First-principles data

Crystal, Symmetry, System, Functional, Remark, Result
wurtzite AlN, P63mc, "P on Al's site, net spin 0 μB at charge 0 and 1 μB at charge -1", DFT (r2SCAN), one charge is never the lowest (negative U); this method missed its lab check, (0/−1) defect level above the top of the valence band 4.23 eV; (0/−1) defect level below the bottom of the conduction band 0.68 eV
β-Ga2O3, C2/m, "Be_Ga center, Ga site surrounded by 4 O atoms averaging 1.84 Å away, m_tot(q = +1) = 2 μB, m_tot(q = 0) = 1 μB", DFT (r2SCAN), the same atoms are lower as another defect; one charge would lose its carrier to a band; this method missed its lab check, (+1/0) defect level above the top of the valence band -0.10 eV; (+1/0) defect level below the bottom of the conduction band 3.12 eV
ferroelectric LiTaO3, R3c, Rh on Li's site, DD-RSH-CAM, less sure for a partly filled d or f shell, (+3/+2) defect level above the top of the valence band 1.93 eV; (+3/+2) defect level below the bottom of the conduction band 4.61 eV; (+2/0) defect level above the top of the valence band 4.39 eV; (+2/0) defect level below the bottom of the conduction band 2.15 eV; (0/−2) defect level above the top of the valence band 5.74 eV; (0/−2) defect level below the bottom of the conduction band 0.80 eV
ferroelectric LiNbO3, R3c, Ir_Nb center, r2SCAN with HSE06 band edges, "spin-orbit coupling matters here, and is left out; less sure for a partly filled d or f shell; the host's gap is unsure", (+1/0) defect level above the top of the valence band 2.47 eV; (+1/0) defect level below the bottom of the conduction band 2.56 eV; (0/−1) defect level above the top of the valence band 2.77 eV; (0/−1) defect level below the bottom of the conduction band 2.26 eV; (−1/−2) defect level above the top of the valence band 3.05 eV; (−1/−2) defect level below the bottom of the conduction band 1.98 eV
anatase TiO2, I41/amd, "substitutional vanadium impurity at the Ti site, spin state with total moment 1 μB for defect charge +2 and 0 μB for defect charge +1", DD-r2SCAN, the same atoms are lower as another defect; the host itself traps this carrier about as well, (+2/+1) defect level above the top of the valence band 0.89 eV; (+2/+1) defect level below the bottom of the conduction band 3.08 eV
4H-SiC, P63mc, "Sc_Si-Sc_Si complex, both on k sites of Si, spin moment 1 μB in charge state -1 and 0 μB in charge state -2", DD-r2SCAN, the pair isn't bound at some charges, (−1/−2) defect level above the top of the valence band 1.10 eV; (−1/−2) defect level below the bottom of the conduction band 2.40 eV
bixbyite Y2O3, -, "V_Y center, Y site surrounded by 6 O atoms averaging 2.28 Å away, m_tot(q = +1) = 2 μB, m_tot(q = 0) = 1 μB", DD-r2SCAN, -, (+1/0) defect level above the top of the valence band 1.71 eV; (+1/0) defect level below the bottom of the conduction band 5.11 eV
Cd1 Mg3 Te4, P-43m, "Au_Cd center, alloy with an ordered atomic arrangement", hybrid DFT (HSE06), "spin-orbit coupling matters here, and is left out; less sure for a partly filled d or f shell; the host's gap may be too narrow", (0/−1) defect level above the top of the valence band 0.78 eV; (0/−1) defect level below the bottom of the conduction band 1.97 eV
HfO2, Pca21, "C on O's site next to Y on Hf's site, in its lowest form at each charge", hybrid DFT (HSE06), its two charges lie on unlike sites or axes; not checked against measurements, (0/−1) defect level above the top of the valence band 3.33 eV; pressure coefficient of the energy separation from the VBM up to the (0/-1) level 4 meV/GPa; d[EC − ε(0/-1)]/dP 4 meV/GPa
OH on As's site in free-standing monolayer arsenene (buckled honeycomb), -, -, r2SCAN+rVV10, such values missed their lab check, (+1/0) defect level above the top of the valence band -0.38 eV; (+1/0) defect level below the bottom of the conduction band 2.30 eV; (+1/0) charge transition level relative to the vacuum level -6.05 eV; (0/−1) defect level above the top of the valence band 1.64 eV; (0/−1) defect level below the bottom of the conduction band 0.28 eV; (0/-1) charge transition level relative to the vacuum level -4.03 eV
bixbyite In2O3, Ia-3, "Au_In center, In site with 6 O ligands, mean bond length 2.18 Å, net spin moment 1 μB when the charge is +1 and 0 μB when it is 0, metastable geometry at charge 0", HISS, one charge is never the lowest (negative U); this method missed its lab check, (+1/0) defect level above the top of the valence band 1.86 eV; (+1/0) defect level below the bottom of the conduction band 1.68 eV
luzonite-type Ga3AlAs4, -, "Re_Ga center, alloy with an ordered atomic arrangement", hybrid DFT (HSE06), "spin-orbit coupling matters here, and is left out; less sure for a partly filled d or f shell; a charge may not be stable", (0/−1) defect level above the top of the valence band 1.65 eV; (0/−1) defect level below the bottom of the conduction band 0.02 eV
cubic diamond (C), -, "Zn_C center, spin state with total moment 2 μB for defect charge 0 and 1 μB for defect charge -1", DD-r2SCAN, the spin is unsure, (0/−1) defect level above the top of the valence band 2.08 eV; (0/−1) defect level below the bottom of the conduction band 3.51 eV
Sn atom inserted into amorphous ZrO2, -, averaged over the lowest-energy site in each cell, r2SCAN+rVV10 on r2SCAN geometries, not checked against measurements; a learned potential made the glass, (+4/+2) defect level above the top of the valence band 2.23 eV; (+2/0) defect level above the top of the valence band 3.35 eV
rutile GeO2, P42/mnm, K_Ge center, hybrid DFT (HSE06), the host's gap may be too narrow, (+2/−1) defect level above the top of the valence band 0.90 eV; (+2/−1) defect level below the bottom of the conduction band 2.88 eV
alpha-quartz SiO2, -, "Zr_Si-Ga_Si complex, net spin moment: 2 μB for charge +1, 1 μB for charge 0, metastable defect configuration for charge +1", DFT (r2SCAN), the same atoms are lower as another defect; one charge would lose its carrier to a band; depends on the cell's size; this method missed its lab check, (+1/0) defect level above the top of the valence band -0.21 eV; (+1/0) defect level below the bottom of the conduction band 6.82 eV
monoclinic ZrO2, P21/c, "Sr on Zr's site, net spin 1 μB at charge -1 and 0 μB at charge -2", DFT (r2SCAN), one charge is never the lowest (negative U); this method missed its lab check, (−1/−2) defect level above the top of the valence band 0.43 eV; (−1/−2) defect level below the bottom of the conduction band 3.72 eV
α-Al2O3, R-3c, "H_i-Ga_Al complex, net spin moment: 1 μB for charge -2, 0 μB for charge -3, metastable defect configuration for charge -2", DD-r2SCAN, it has rearranged away from the named sites; the pair isn't bound at some charges, (−2/−3) defect level above the top of the valence band 8.45 eV; (−2/−3) defect level below the bottom of the conduction band 1.70 eV
cristobalite-like GeSe2, I-42d, Ir_Ge center, hybrid DFT (HSE06), "spin-orbit coupling matters here, and is left out; less sure for a partly filled d or f shell; the carriers may be the host's own; the host's gap may be too narrow", (−1/−3) defect level above the top of the valence band 1.97 eV; (−1/−3) defect level below the bottom of the conduction band 0.47 eV
Al3 In1 P4, P-43m, "C_Al center, alloy with an ordered atomic arrangement", r2SCAN with HSE06 band edges, the host's gap may be too narrow; this method missed its lab check, (+1/0) defect level above the top of the valence band 1.48 eV; (+1/0) defect level below the bottom of the conduction band 0.93 eV; (0/−1) defect level above the top of the valence band 1.83 eV; (0/−1) defect level below the bottom of the conduction band 0.57 eV
rutile SnO2, P42/mnm, "Nb on Sn's site next to Zn on Sn's site, in its lowest form at each charge", HSEsol, not checked against measurements, (0/−1) defect level above the top of the valence band 0.81 eV; pressure coefficient of the energy separation from the VBM up to the (0/-1) level -2 meV/GPa; d[EC − ε(0/-1)]/dP 56 meV/GPa
CuAu-I ordered InGaAs2, P-4m2, "V_Ga-Sn_In complex, chemically ordered alloy, most stable configuration at every charge state", hybrid DFT (HSE06), not checked against measurements, (−1/−2) defect level above the top of the valence band 0.34 eV; pressure coefficient of the energy separation from the VBM up to the (-1/-2) level -15 meV/GPa; d[EC − ε(-1/-2)]/dP 118 meV/GPa
Hf1 O4 Zr1, Pc, "N_i center, spin state with total moment 0 μB for defect charge +1 and 1 μB for defect charge 0", DD-r2SCAN, -, (+1/0) defect level above the top of the valence band 2.41 eV; (+1/0) defect level below the bottom of the conduction band 3.92 eV
diamond cubic Si, Fd-3m, "N on Si's site next to interstitial Ni, net spin 0 μB at charge +1 and 1 μB at charge 0, in a metastable form at charge 0", DD-r2SCAN, -, (+1/0) defect level above the top of the valence band 0.37 eV; (+1/0) defect level below the bottom of the conduction band 0.78 eV